DFT results

Si: silicon with 1 As, 1 F and 2 H added, and 2 Si removed, structure 04bc96 / PBEsol / ΔE vs. initial structure: -1.07 eV
In2O3: In2O3 with 4 F added and 1 O removed, in charge state −1, structure 1c3090 / PBEsol / ΔE vs. initial structure: 0.22 eV
MoS2: monolayer MoS2 with 1 Cl and 1 H added, and 1 S removed, structure 6065c4 / r2SCAN / ΔE vs. initial structure: -0.76 eV
GaAs: GaAs with 2 N and 1 H added, and 2 As and 1 Ga removed, in charge state −2, structure 252f67 / r2SCAN / ΔE vs. initial structure: 0.56 eV
HfO2: the (−111) surface of monoclinic HfO2 with 2 F, 2 N, 1 O and 1 H added, structure a549ec / PBEsol / ΔE vs. initial structure: 0.05 eV
ZrO2: monoclinic ZrO2 with 2 Al and 1 O added, and 2 Zr removed, in charge state −1, structure 24ddd7 / PBEsol / ΔE vs. initial structure: 0.47 eV
WSe2: monolayer WSe2 with 2 Nb added, and 1 Se and 2 W removed, structure d4ef4f / r2SCAN / ΔE vs. initial structure: -3.59 eV
Cu: the Cu(100) surface with 1 Cu and 2 Si added, structure 58377d / PBEsol / ΔE vs. initial structure: 0.06 eV
SiO2: α-quartz with 1 N and 2 Si added, and 1 O removed, in charge state −1, structure d25f5e / r2SCAN / ΔE vs. initial structure: -1.93 eV
Al2O3: α-Al2O3 with 1 Mg and 2 H added, and 1 Al removed, in charge state +1, structure ad2bae / PBEsol / ΔE vs. initial structure: -0.33 eV
SiC: 4H-SiC with 1 C, 2 N and 1 P added, and 3 Si removed, structure 9ea45c / PBEsol / ΔE vs. initial structure: -1.56 eV
TiN: the TiN(001) surface with 3 O added, structure 4e5e37 / PBEsol / ΔE vs. initial structure: -1.29 eV
Ge: germanium with 1 O, 2 P and 1 H added, and 2 Ge removed, in charge state +1, structure 7e85d5 / PBEsol / ΔE vs. initial structure: -0.16 eV
GaN: GaN with 1 C, 1 Mg and 1 H added, and 1 Ga and 2 N removed, structure 165dd4 / PBEsol / ΔE vs. initial structure: -0.33 eV
MoTe2: monolayer MoTe2 with 3 Mo added, structure fd44fc / PBEsol / ΔE vs. initial structure: 0.83 eV
C: diamond with 1 S, 2 Si and 1 H added, and 3 C removed, in charge state −1, structure b117cd / PBEsol / ΔE vs. initial structure: -7.01 eV